r²SCAN+rVV10 gives TaCoTe₄ (space group Pmn2₁) a bulk modulus of 37 GPa.
r²SCAN gives Pt₂Ca₃ (space group R3̄) a bulk modulus of 52 GPa.